crystal, method, remark, thermodynamic threshold (T = 0 K) [eV]
electron-impact dissociative attachment of InCl2Br gas forming InClBr and Cl⁻, r2SCAN-D4//ωB97X-D3(BJ), not checked against measurements, 0.01